Computed values

According to DD-r²SCAN, Cu on Si's site in zinc-blende SiGe in F-43m (an ordered alloy, net spin 1 μB at charge 0 and 0 μB at charge -1) (remark: the spin is unsure; a lower electronic state was found; from an extrapolated curve; such values missed their lab check) has a Franck–Condon relaxation energy in charge state 0 after a vertical transition from charge state -1 of 0.06 eV and a mean number of phonons emitted (Huang–Rhys factor) on relaxing in charge state 0 from the charge -1 geometry of 6.8. At the r2SCAN level, the W-Sn pair (WIn–SnGa) in InGaZnO4 in P2/m (ordered-cation cell, In site, coordination number 6 (O), d_avg = 2.19 Å, M = 1 μB (q = +3), M = 2 μB (q = +2)) (remark: the same atoms are lower as another defect; the pair isn't bound at some charges; such values missed their lab check) shows a Franck–Condon relaxation energy in charge state +3 after a vertical transition from charge state +2 of 0.84 eV, a mean number of phonons emitted (Huang–Rhys factor) on relaxing in charge state +3 from the charge +2 geometry of 22, an effective mode energy in charge state +3, one-dimensional +3/+2 configuration coordinate of 31 meV, an effective mode energy in charge state +2, one-dimensional +3/+2 configuration coordinate of 29 meV and a spectral width of the emission at T = 0 K (h⁺ capture, initial q = +2) of 0.44 eV. According to DD-r²SCAN, C on O's site in hexagonal La2O3 in P-3m1 (net spin 1 μB at charge +1 and 2 μB at charge 0, in a metastable form at charge +1) (remark: one charge is never the lowest (negative U); a lower electronic state was found; such values missed their lab check) has a Franck–Condon relaxation energy in charge state +1 after a vertical transition from charge state 0 of 0.77 eV, a mean number of phonons emitted (Huang–Rhys factor) on relaxing in charge state +1 from the charge 0 geometry of 24, an effective mode energy in charge state +1, one-dimensional +1/0 configuration coordinate of 25 meV, a Franck–Condon relaxation energy in charge state 0 after a vertical transition from charge state +1 of 0.81 eV, a mean number of phonons emitted (Huang–Rhys factor) on relaxing in charge state 0 from the charge +1 geometry of 24 and an effective mode energy in charge state 0, one-dimensional +1/0 configuration coordinate of 26 meV. At the HSE06 level, a Ca-site vacancy (VCa) in cubic CaF2 (M_tot = 0 μ_B at q = 0, M_tot = 1 μ_B at q = -1) (remark: a lower electronic state was found; such values missed their lab check) shows a Franck–Condon relaxation energy in charge state 0 after a vertical transition from charge state -1 of 2.78 eV and a Franck–Condon relaxation energy in charge state -1 after a vertical transition from charge state 0 of 5.38 eV.